Q: What does LAK on r2SCAN geometries give for an O atom (bonded to 2 Ga and 1 Zn; 1.92 Å from the defect) at interstitial H (charge +1; as a hydroxyl; nearest metals Ga at 2.4 Å, In at 2.7 Å, Ga at 2.8 Å, Zn at 2.9 Å and Ga at 2.9 Å) in underdense amorphous InGaZnO₄ of density 5.53 g/cm³ (remark: such values missed their lab check; a learned potential made the glass; the sign means little, as η is near 1)?
A: The oxygen-17 quadrupolar coupling C_Q is -3.66 MHz.

Task: estimate the HSE06 on r2SCAN geometries result for an O atom (bonded to 1 In and 2 Ga; 3.31 Å from the defect) at an O vacancy (charge +2; the missing O was bonded to 1 In and 2 Ga; nearest metals Ga at 1.7 Å, Ga at 1.8 Å, In at 2.1 Å, Ga at 3.0 Å and Ga at 3.2 Å) in In-Ga-O in the amorphous phase (In:Ga at. ratio 1:1) (remark: such values missed their lab check; a learned potential made the glass).
Answer: oxygen-17 quadrupolar coupling C_Q 5.81 MHz

Q: What does HSE06 on r2SCAN geometries give for an O atom (bonded to 3 In and 1 Ga; 3.84 Å from the defect) at interstitial H (charge -1; as a hydroxyl; nearest metals Zn at 2.2 Å, In at 2.4 Å, In at 2.6 Å, In at 2.7 Å and Ga at 3.0 Å) in amorphous In-Ga-Zn oxide (In:Ga:Zn = 3:1:2) (remark: such values missed their lab check; a learned potential made the glass; metals trap two of the electrons, and in HSE06 such forms are almost never as stable as charge +1)?
A: The oxygen-17 quadrupolar coupling C_Q is -4.40 MHz.

Task: estimate the HSE06 on r2SCAN geometries result for an O atom (neighbours Zn at 1.98 Å (which has 4 O), In at 2.14 Å (5 O), In at 2.15 Å (5 O), In at 2.22 Å (5 O); 2.43 Å from the defect) at an O vacancy holding one H (charge +1; as H on metal; the missing O was bonded to 4 In; nearest metals In at 2.1 Å, In at 2.1 Å, In at 2.4 Å, In at 2.5 Å and In at 3.6 Å) in In-Zn-O in the amorphous phase (In:Zn at. ratio 1:1) (remark: such values missed their lab check; a learned potential made the glass).
Answer: oxygen-17 quadrupolar coupling C_Q 1.73 MHz and asymmetry parameter of the nuclear quadrupole interaction 0.71

Task: estimate the r²SCAN result for an O atom (bonded to 3 In and 1 Zn at 2.06 to 2.32 Å) in amorphous In-Ga-Zn-O (In:Ga:Zn = 5:1:6) (defect-free, quenched sample 4) (remark: such values missed their lab check; a learned potential made the glass).
Answer: oxygen-17 quadrupolar coupling C_Q -3.12 MHz and asymmetry parameter of the nuclear quadrupole interaction 0.83

Task: estimate the r2SCAN with semicore states result for an O atom (bonded to 2 In and 1 Ga at 1.87 to 2.16 Å) in amorphous In-Ga-Zn-O (In:Ga:Zn = 3:1:1) (defect-free, quenched sample 4) (remark: such values missed their lab check; a learned potential made the glass; the sign means little, as η is near 1).
Answer: oxygen-17 quadrupolar coupling C_Q 3.55 MHz

Task: estimate the HSE06 on r2SCAN geometries result for an O atom (bonded to 1 In and 2 Ga; 3.00 Å from the defect) at interstitial H (charge -1; as H on metal; nearest metals Ga at 1.5 Å, In at 3.0 Å, In at 3.0 Å, Ga at 3.1 Å and Ga at 3.2 Å) in In-Ga-O in the amorphous phase (In:Ga at. ratio 1:2) (remark: such values missed their lab check; a learned potential made the glass; usually not the lowest form at this charge).
Answer: oxygen-17 quadrupolar coupling C_Q 5.45 MHz

Q: What does HSE06 on r2SCAN geometries give for an O atom (bonded to 2 In and 1 Ga; 2.43 Å from the defect) at an O vacancy holding two H (charge 0; as two H on metals; the missing O was bonded to 3 In and 1 Ga; nearest metals Ga at 1.9 Å, In at 2.3 Å, In at 2.3 Å, In at 2.4 Å and In at 3.5 Å) in amorphous In-Ga-Zn-O (In:Ga:Zn = 5:1:3) (remark: such values missed their lab check; a learned potential made the glass)?
A: The oxygen-17 quadrupolar coupling C_Q is 5.40 MHz.

Task: estimate the r²SCAN result for an O atom (bonded to 1 In and 3 Zn; 3.02 Å from the defect) at interstitial H (charge -1; as H on metal; nearest metals Zn at 1.6 Å, Zn at 1.9 Å, Zn at 2.6 Å, Zn at 2.8 Å and Zn at 2.9 Å) in amorphous In-Ga-Zn oxide (In:Ga:Zn = 1:1:4) (remark: such values missed their lab check; a learned potential made the glass; usually not the lowest form at this charge; includes a lasting rearrangement of the glass).
Answer: oxygen-17 quadrupolar coupling C_Q 2.25 MHz and asymmetry parameter of the nuclear quadrupole interaction 0.16

Q: What does LAK on r2SCAN geometries give for an O atom (bonded to 1 In and 3 Zn; 3.51 Å from the defect) (the higher in coupling of 2 such) at an O vacancy (charge +2; the missing O was bonded to 2 In and 2 Zn; nearest metals Zn at 1.8 Å, Zn at 2.4 Å, In at 2.6 Å, Zn at 2.6 Å and In at 2.7 Å) in In-Zn-O in the amorphous phase (In:Zn at. ratio 1:3) (remark: such values missed their lab check; a learned potential made the glass)?
A: The oxygen-17 quadrupolar coupling C_Q is -1.87 MHz.

Q: What does r²SCAN give for an O atom (bonded to 2 Ga and 1 Zn; 2.84 Å from the defect) at an O vacancy holding one H (charge -1; as H on metal; the missing O was bonded to 2 Ga and 2 Zn; nearest metals Ga at 1.8 Å, Zn at 2.6 Å, Zn at 2.8 Å, Zn at 3.3 Å and Zn at 3.4 Å) in Ga-Zn-O in the amorphous phase (Ga:Zn at. ratio 1:2) (remark: such values missed their lab check; a learned potential made the glass; metals trap two of the electrons, and in HSE06 such forms are almost never as stable as charge +1; includes a lasting rearrangement of the glass)?
A: The oxygen-17 quadrupolar coupling C_Q is 5.04 MHz and the asymmetry parameter of the nuclear quadrupole interaction is 0.62.

Task: estimate the r²SCAN result for an O atom (bonded to 1 Ga and 2 Zn; 2.48 Å from the defect) at interstitial H (charge -1; as H on metal; nearest metals Ga at 1.7 Å, In at 1.9 Å, Zn at 2.7 Å, In at 3.1 Å and Zn at 3.2 Å) in amorphous In-Ga-Zn-O (In:Ga:Zn = 1:1:2) (remark: such values missed their lab check; a learned potential made the glass; usually not the lowest form at this charge).
Answer: oxygen-17 quadrupolar coupling C_Q 5.05 MHz and asymmetry parameter of the nuclear quadrupole interaction 0.15

Q: What does LAK on r2SCAN geometries give for an O atom (bonded to 1 In and 2 Ga; 2.93 Å from the defect) at interstitial H (charge -1; as H on metal; nearest metals In at 1.8 Å, Ga at 1.8 Å, Zn at 2.8 Å, Ga at 3.0 Å and In at 3.1 Å) in amorphous In-Ga-Zn-O (In:Ga:Zn = 2:3:1) (remark: such values missed their lab check; a learned potential made the glass; usually not the lowest form at this charge)?
A: The oxygen-17 quadrupolar coupling C_Q is 3.40 MHz.

Task: estimate the HSE06 on r2SCAN geometries result for an O atom (bonded to 3 In; to 4 In without the defect; 3.36 Å from the defect) at an O vacancy (charge 0; the missing O was bonded to 4 In; nearest metals In at 1.8 Å, In at 2.0 Å, In at 2.6 Å, In at 3.0 Å and In at 3.7 Å) in amorphous In₂O₃ (remark: such values missed their lab check; a learned potential made the glass; it may ionize in a larger cell).
Answer: oxygen-17 quadrupolar coupling C_Q 3.62 MHz